Simulation summary

hexagonal Ba3ScTe5 (space group P6_3/mcm, #193) by r2SCAN+rVV10 → states at the Fermi level per eV per atom of its element (Ba 5d) 0.046, states at the Fermi level per eV per atom of its element (Sc 3d) 0.060, states at the Fermi level per eV per atom of its element (Te 5s) 0.005, states at the Fermi level per eV per atom of its element (Te 5p) 0.21
tetragonal Rb3NpF8 (space group I4/mmm, #139) by DFT-r2SCAN → sizes of spin moments (with spin-orbit coupling, Np) 1.68 μB, net spin moment (with spin-orbit coupling) 1.88 μB per formula unit
hexagonal Au6Ga2Al (space group P-62m, #189) by DFT-r2SCAN → mean Bader basin volume (Au) 21.1 Å³, mean Bader basin volume (Ga) 12.5 Å³, mean Bader basin volume (Al) 5.8 Å³
orthorhombic SnGe3Te4 (space group Pmmm, #47) by r2SCAN+rVV10 → elastic constant (C11) 105 GPa, elastic constant (C12) -4.2 GPa, elastic constant (C13) 51.8 GPa, elastic constant (C22) 159 GPa, elastic constant (C23) -1.1 GPa, elastic constant (C33) 106 GPa
Zn2SiO5 (space group Imm2) by r2SCAN+SOC → valence spin splitting 0.00 meV, conduction spin splitting 0.00 meV
hexagonal ZnGa6Al2 (space group P-6m2, #187) by DFT-r2SCAN → absorption of a small sphere in water (400 to 700 nm) 1.4 μm²/μm³, absorption of a small sphere in water (700 to 1350 nm) 0.40 μm²/μm³
Sr2YBiO6 (space group P21/c) by DFT-r2SCAN → elastic constant (C11) 210 GPa, elastic constant (C12) 101 GPa, elastic constant (C13) 79.6 GPa, elastic constant (C22) 219 GPa, elastic constant (C23) 73.8 GPa, elastic constant (C33) 231 GPa
tetragonal NaPm(SeO4)2 (space group I-4m2, #119) by DFT-r2SCAN → mean Bader basin volume (Na) 8.0 Å³, mean Bader basin volume (Pm) 15.5 Å³, mean Bader basin volume (Se) 8.0 Å³, mean Bader basin volume (O) 15.9 Å³
cubic Cu6IrO8Cl (space group Fm-3m, #225) by DFT-r2SCAN → distance to the next valence band of its spin 0.29 eV
tetragonal IrPtZnAl (space group P4mm, #99) by DFT-r2SCAN → mean Bader basin volume (Ir) 20.6 Å³, mean Bader basin volume (Pt) 20.4 Å³, mean Bader basin volume (Zn) 9.8 Å³, mean Bader basin volume (Al) 4.3 Å³
monoclinic Y11Ta5O28 (space group Pm, #6) by DFT-r2SCAN → volume 12.9 Å³ per atom
tetragonal Nb4O5 (space group P4_2/nmc, #137) by DFT-r2SCAN → mean Bader charge (Nb) 1.62 e, mean Bader charge (O) -1.29 e
La2Cu2SnGe (space group P-6m2) by DFT-r2SCAN → bulk modulus 76 GPa
rhombohedral Lu3AlO6 (space group R-3, #148) by DFT-r2SCAN → field gradient Vzz (Lu) -13.9 ×10²¹ V/m², field gradient's asymmetry (Lu) 0.22, quadrupole coupling size (Lu) 1177 MHz, highest NQR line (Lu) 251 MHz
Ni2CuAl (space group I4/mmm) by DFT-r2SCAN → quadrupole coupling size (Cu) 8.92 MHz, highest NQR line (Cu) 4.46 MHz, field gradient Vzz (Al) -0.44 ×10²¹ V/m², field gradient's asymmetry (Al) 0.00, quadrupole coupling size (Al) 1.56 MHz, highest NQR line (Al) 0.469 MHz
Fr4HfS4 (space group I-42m) by r2SCAN+rVV10 → volume 39.7 Å³ per atom
tetragonal K4GaCl5 (space group I4/m, #87) by r2SCAN+rVV10 → formation energy -1.97 eV per atom
tetragonal LaMg2Sn2 (space group P4/mmm, #123) by DFT-r2SCAN → electrons per atom (filled shells, La 5d) 2.3, band centre from the Fermi level (filled shells, La 5d) -1.97 eV, electrons per atom (filled shells, La 4f) 0.2, band centre from the Fermi level (filled shells, La 4f) -1.19 eV, electrons per atom (filled shells, Sn 5s) 1.5, band centre from the Fermi level (filled shells, Sn 5s) -7.65 eV
monoclinic La8RhCu2 (space group C2/m, #12) by DFT-r2SCAN → permittivity at 633 nm (ε1) -9.7, permittivity at 633 nm (ε2) 23
orthorhombic V2WRu5 (space group Pbam, #55) by DFT-r2SCAN → absorption of a small sphere in water (400 to 700 nm) 5.8 μm²/μm³, absorption of a small sphere in water (700 to 1350 nm) 2.0 μm²/μm³
monoclinic LiWO3 (space group C2/m, #12) by r2SCAN+U → mean Bader basin volume (Li) 3.1 Å³, mean Bader basin volume (W) 9.5 Å³, mean Bader basin volume (O) 14.7 Å³
LaIrBN (space group P4/nmm) by DFT-r2SCAN → absorption of a small sphere in water (400 to 700 nm) 13 μm²/μm³, absorption of a small sphere in water (700 to 1350 nm) 6.7 μm²/μm³
orthorhombic SrAl3CmO7 (space group Cmm2, #35) by r2SCAN shifted to the HSE06 gap → onset of direct absorption at 1 per μm 5.88 eV, computed onset above band gap 0.44 eV, onset of direct absorption at 10 per μm 6.98 eV, direct absorption at 589 nm 0.00 per μm, efficiency of an ideal solar cell 0.5 μm thick by direct absorption 0.0 %
triclinic Ba4(HF2)(PF6)3F4 (space group P-1, #2) by DFT-r2SCAN → energy above hull 8 meV/atom, cohesive energy 4.63 eV/atom, density 4.09 g/cm³